Simulation summary

Q: What does PBEsol give for cubic GaAs (space group F-43m, No. 216) ([211] tensile deformation with full transverse and shear relaxation)?
A: The σ_true (tension, ε = 1%) is 1.11 GPa, the σ_true (tension, ε = 2.5%) is 2.74 GPa, the σ_true (tension, ε = 5%) is 5.27 GPa, the σ_true (tension, ε = 7.5%) is 7.57 GPa, the σ_true (tension, ε = 10%) is 9.53 GPa and the σ_true (tension, ε = 12.5%) is 11.1 GPa.

Task: estimate the r2SCAN result for wurtzite AlN with 16.7% Gd on the cation sublattice ((0001) film, -1% biaxial strain, one Al₄₀Gd₈N₄₈ SQS) (remark: not checked against measurements).
Answer: longitudinal sound velocity v33^D 8.59 km/s

Q: What does scalar-relativistic r²SCAN give for an isolated pair of neutral Ca and Au atoms (lowest electronic state found, spin-unrestricted)?
A: The spin-squared expectation value ⟨S²⟩ at 0.7 Å is 0.76, the spin-squared expectation value ⟨S²⟩ at 0.8 Å is 0.76, the spin-squared expectation value ⟨S²⟩ at 0.9 Å is 0.76, the spin-squared expectation value ⟨S²⟩ at 1 Å is 0.76, the spin-squared expectation value ⟨S²⟩ at 1.1 Å is 0.76 and the spin-squared expectation value ⟨S²⟩ at 1.2 Å is 0.76.

Task: estimate the PBEsol result for Ru migration by the interstitial mechanism in BN (space group F-43m) (path: the lowest for long-range travel, charge +1) (remark: not checked against measurements).
Answer: migration energy 2.14 eV

Q: What does PBE0-D3(BJ)//ωB97X-D3(BJ) give for the gas-phase dissociative ionization e⁻ + La(SMe)3 → La(SMe)2⁺ + SMe + 2 e⁻ (remark: not checked against measurements)?
A: The minimum energy thermochemically required for the reaction at 0 K is 9.02 eV.

Task: estimate the r²SCAN+rVV10 result for the reaction MoO2Cl2 → MoO2Cl* + Cl* (dissociative adsorption) on Pd(111) clean surface (surface supercell of 1.05 nm²) (remark: r2SCAN+rVV10's magnetism here may be an artefact).
Answer: d(Mo–Cl) at the TS (bond cleaved) 2.51 Å and lower bound on ν_imag at the transition state 29 cm⁻¹

Q: What does r²SCAN on HSE06 geometries give for the O-O pair (Oᵢ–Oᵢ) in 4H-SiC (4H polytype, charge -1, spin 1/2, about C1 symmetry, nucleus: C with 4 Si at 1.84 to 2.00 Å and 1 O at 2.10 Å, with the most spin) (remark: this charge is never the stable one)?
A: The site spin magnetisation (Voronoi-cell integration) is 0.359 electrons.

Q: What does rev-vdW-DF2 give for the reaction CCN* → C2* + N* on Al-terminated γ-TiAl(110)?
A: The d(C–N) at the transition state for the bond being cleaved is 1.90 Å, the imaginary frequency of the transition state (magnitude, rigid slab) is 416 cm⁻¹, the transition-state net Bader charge of the adsorbate is -4.17 e and the ZPE(TS) − ZPE(reactant state) is -0.05 eV.

Task: estimate the CCSD(T)//PBE0-D3(BJ) result for the gas-phase reaction Ti(NMe2)3(NEt2) → Ti(NHEt)(NMe2)3 + C2H4 (remark: not checked against measurements).
Answer: HTS − H_reactants at 298 K, single step 266.7 kJ mol⁻¹

Q: What does optB88-vdW//rev-vdW-DF2 give for NH₃(ads) → NH₂(ads) + H(ads) on Ru(0001) at a CH₂CHCHCH₂ precoverage of 2.0 nm⁻² (A = 1.02 nm²) (remark: the same calculation in rev-vdW-DF2 missed its lab check on clean surfaces' barriers)?
A: The activation energy from the adsorbed reactant is 1.12 eV, the reverse activation energy relative to the separately adsorbed products is 1.45 eV and the ΔΔE_TS (covered − clean, each vs. gas phase) is 0.23 eV.

Task: estimate the RPBE//rev-vdW-DF2 result for an adsorbed layer of atomic carbon on TiSi₂(131) (C54 phase, Si/Ti-terminated, cell axes a < b < c) (A = 1.11 nm²) (remark: not checked against measurements; the surface itself rearranges; at best metastable in rev-vdW-DF2).
Answer: average formation energy per adsorbate at a coverage of 11.8 nm⁻², relative to gas-phase CH₄ and H₂ 2.38 eV

Q: What does HSE06 give for a Re interstitial defect (Reᵢ) in diamond cubic Si (charge -1, spin 1, about Td symmetry, nucleus: Si with 4 Si at 2.31 to 2.35 Å, 4.76 Å from the atom with the most spin, mean of 4 alike) (remark: sensitive to the k-mesh; the isotropic part lacks core polarization)?
A: The ²⁹Si a_iso is 7.44 MHz and the anisotropic HF interaction constant b for ²⁹Si (defined by A∥ = a + 2b) is 0.38 MHz.

Q: What does ωB97M-V/C-PCM//B3LYP-D4 give for the reaction of the silicon oxynitride model cluster Si(OSiH₃)₂(NH₂)-OSiH₃ with H₃PO₄ in water to break the Si–O bond (3 additional explicit water molecules, 1 M etchant, associative mechanism) (remark: this method missed its lab check)?
A: The Gibbs free energy change for forming the third intermediate (adduct) from the isolated reactants at 25 °C is 15.7 kJ mol⁻¹, the ΔG(separated reactants → adduct Int4) at 25 °C is 17.3 kJ mol⁻¹, the Gibbs free energy of the fourth transition state (Si-O bond cleavage) relative to the separated reactants at 25 °C is 28.2 kJ mol⁻¹ and the ΔG of the product complex vs. separated reactants (25 °C) is -0.4 kJ mol⁻¹.

Q: What does optB88-vdW//rev-vdW-DF2 give for the transfer of one N(CH₃)₂ ligand from adsorbed Al(N(CH₃)₂)2(Me-amd) to the Al/Sc-terminated Al₃Sc(111) surface to leave adsorbed Al(N(CH₃)₂)(Me-amd) (Me-amd: N,N'-dimethylacetamidinate) (remark: this method puts whole depositions too far uphill)?
A: The reaction energy for separately adsorbed reactants and products is -0.36 eV.

Task: estimate the r2SCAN result for a Zn atom (bonded to 4 O; 2.61 Å from the defect) at interstitial H (charge +1; as a hydroxyl; nearest metals Zn at 2.4 Å, Zn at 2.6 Å, Zn at 2.6 Å, Zn at 2.6 Å and Zn at 2.7 Å) in amorphous Ga-Zn mixed oxide with a molar Ga-to-Zn ratio of 1:5 (remark: such values missed their lab check; a learned potential made the glass).
Answer: nuclear quadrupole coupling constant C_Q of ⁶⁷Zn 20.8 MHz and EFG asymmetry parameter η 0.19

Task: estimate the DD-PBE0 on HSE06 geometries result for a vacancy of P in zinc-blende GaP (space group F-43m) (charge 0, spin 1/2, about Cs symmetry, nucleus: Ga with 3 P at 2.39 to 2.49 Å, 3.59 Å from the atom with the most spin) (remark: this charge is never the stable one).
Answer: site spin magnetisation (Voronoi-cell integration) 0.065 electrons

Task: estimate the optB86b-vdW result for a stack of α-In2Se3-type In2S3 (fourfold side up), α-In2Se3-type In2S3 (fourfold side up) and α-In2Se3-type In2S3 (fourfold side down) (bottom to top) in AcBbA BaCcB CaAbC stacking (site order: bottom to top, uppercase = anion) (remark: not checked against measurements; rough, as the gap is nearly or fully closed).
Answer: change in average atomic-site electrostatic potential from layer 1 to layer 2 (numbered from the bottom up) 1156.5 mV and change in average atomic-site electrostatic potential from layer 2 to layer 3 (numbered from the bottom up) -116.1 mV

Q: What does ωB97M-V//ωB97X-D3(BJ) give for SnCl₂ + SiH₃ → SnCl + SiH₃Cl (abstraction, gas phase)?
A: The Eckart transmission coefficient for the highest-energy transition state at 100 °C is 1, the Eckart transmission coefficient for the highest-energy transition state at 200 °C is 1, the Eckart transmission coefficient for the highest-energy transition state at 300 °C is 1 and the Eckart transmission coefficient for the highest-energy transition state at 400 °C is 1.

Q: What does rev-vdW-DF2//r²SCAN+rVV10 give for AlMe3 adsorbed on α-quartz SiO2(10-10) with 7.6 vicinal silanols per nm² (coverage 0.76 × 10¹⁴ cm⁻², molecular state) (remark: the same calculation in r2SCAN+rVV10 missed its lab check; counts from the monomer, though the vapour can be largely dimers)?
A: The adsorption energy (negative if bound) is -0.94 eV.

Q: What does r2SCAN give for the H-vacancy pair (Hᵢ–V_Cu) in cuprite (Cu₂O) (in the q = 0 charge state) (remark: such values missed their lab check, which had only other elements)?
A: The initial-state Cu 2p core-level binding-energy shift relative to the perfect crystal, averaged over 3 atoms 2.6 Å from the defect center is 0.03 eV, the initial-state Cu 2p core-level binding-energy shift relative to the perfect crystal, averaged over 3 atoms 2.8 Å from the defect center is -0.07 eV, the initial-state Cu 2p core-level binding-energy shift relative to the perfect crystal, averaged over 6 atoms 3.1 Å from the defect center is -0.02 eV and the initial-state Cu 2p core-level binding-energy shift relative to the perfect crystal, averaged over 3 atoms 4.1 Å from the defect center is 0.08 eV.

Task: estimate the rev-vdW-DF2 result for HCOOH adsorbed on the bare (110) facet of W (coverage 0.88 × 10¹⁴ cm⁻², molecular state) (remark: the same calculation in r2SCAN+rVV10 missed its lab check).
Answer: adsorption energy (negative if bound) -1.81 eV

Task: estimate the optB86b-vdW result for a 5-layer stack of MoS2 in AbA BcB CaC AbA CaC stacking (site order: bottom to top, uppercase = anion) (remark: not checked against measurements).
Answer: calculated Eg 0.95 eV

Q: What does HISS give for F on O's site in amorphous InGaZnO4 of low density (5.24 g/cm³) (at an O site originally bonded to Ga at 1.83 Å, Zn at 1.98 Å, In at 2.05 Å) (remark: a learned potential made the glass; not checked against measurements; one site in one model; includes a lasting rearrangement of the glass)?
A: The (+1/-1) defect level below the bottom of the conduction band is 0.08 eV.

Task: estimate the RPBE result for the O-H pair (Oᵢ–Hᵢ) in diamond-cubic Ge (space group Fd-3m, No. 227) (at the measured lattice, charge +1, C2 symmetry, local vibrational mode: the 3rd highest of 5).
Answer: vibrational wavenumber in the harmonic approximation using a cell with 64 sites and a single k point 593 cm⁻¹

Q: What does r²SCAN+rVV10 give for the band of the bend of OH bonded to two Hf (mixed with the Hf-O stretch of OH bonded to two Hf; the 4th highest in wavenumber of 5 such; one mode per cell) at the reacting site after the step O-H* + HfBr4 → O-HfBr3* + HBr on hydroxylated monoclinic HfO₂(-111) with terminal and bridging OH densities of 2.3 and 2.3 nm⁻² respectively (simulation cell of 1.3 nm²) (remark: the product may have lower forms; less sure, as it couples to atoms that were held)?
A: The portion of the band attributable to the stated motion is 53 %.

Q: What does HSE06 on r²SCAN+rVV10 geometries give for Sn-doped polar orthorhombic Hf₀.₅Zr₀.₅O₂ (Pca2₁) with Sn on 6.25% of cation sites (zero pressure, single Hf₁₅Zr₁₅Sn₂O₆₄ SQS realization, uniform (no nucleation or domain walls) switching via Pbcm with through-plane O displacement past the cations)?
A: The calculated Eg (at the transition state) is 5.45 eV.

Q: What does PBEsol + dilute-defect thermodynamics give for orthorhombic NiSi (space group Pnma, No. 62) (Ni excess of 0.2 at.%) (remark: the same calculation in r2SCAN missed its lab check on diffusion in compounds; a lower path may exist)?
A: The Q_eff (E_f + Em) for diffusion via Ni vacancies, ∥ a, 300 °C is 4.67 eV, the Arrhenius activation energy of Da for the Ni antisite-vacancy pair at 300 °C, including defect formation and migration is 2.46 eV and the Arrhenius activation energy of Da for the Si antisite-vacancy pair at 300 °C, including defect formation and migration is 8.31 eV.

Task: estimate the r²SCAN on r²SCAN+rVV10 geometries result for the reaction Si-H + H2 → Si-H + H2 of one molecule with one Si-H bond in amorphous hydrogenated silicon carbonitride (a-SiCN:H) containing 39 at.% hydrogen (Si₃₆N₂₂C₂₈H₅₄ model) (one site selected for low TS energy, d(Si–H) = 1.48 Å, attacked Si with 1 H and 3 C neighbors, leaving H with 1 Si) (remark: barely checked against measurements; the glass is a bond-switching model; other bonds change too; probably about 0.2 eV too low, to judge by coupled cluster on molecules; the highest of 2 saddles).
Answer: barrier height ΔE‡ relative to the infinitely separated molecule and glass 1.90 eV and activation energy relative to the molecule's lowest-energy state next to the bond 1.61 eV

Task: estimate the r2SCAN result for wurtzite ZnO with 58.3% Mg on the cation sublattice (no applied stress, one SQS realization with cell contents Mg₂₈Zn₂₀O₄₈) (remark: not checked against measurements).
Answer: longitudinal sound velocity v33^D 7.22 km/s

Task: estimate the HSE06 on r²SCAN geometries result for an In atom (neighbours O at 2.06, 2.08, 2.18 and 2.36 Å; H at 1.73 Å; nearest metal Zn at 2.93 Å; 1.73 Å from the defect) at an O vacancy holding two H (charge 0; as two H on metals; the missing O was bonded to 2 In and 1 Zn; nearest metals In at 2.0 Å, Zn at 2.3 Å, In at 2.4 Å, Ga at 2.8 Å and Ga at 3.4 Å) in amorphous multicomponent oxide with In, Ga and Zn cations in a mole ratio of 3:2:1 (remark: such values missed their lab check, which had only other elements; a learned potential made the glass).
Answer: indium-115 quadrupolar coupling C_Q -462 MHz and EFG asymmetry parameter η 0.64

Q: What does ωB97X-D3(BJ) give for gaseous CoCp(CO) (name: carbonyl(cyclopentadienyl)cobalt)?
A: The center-to-ligand d_min(Co–C) is 1.804 Å, the longest center-to-ligand Co–C distance is 2.221 Å and the C–Co–Ct angle (Ct = cyclopentadienyl centroid) is 137 degrees.

Task: estimate the r2SCAN result for Sn_Ga + H near the interface of amorphous Al₂O₃ on amorphous InGaZnO₄ (0.6 Å into the a-InGaZnO₄ from interface 1) (remark: one site in one model; one charge is only metastable; includes a wider rearrangement of the stack; the same calculation in HSE06 missed its lab check).
Answer: (+2/+1) charge transition level above the VBM of amorphous InGaZnO₄ 2.79 eV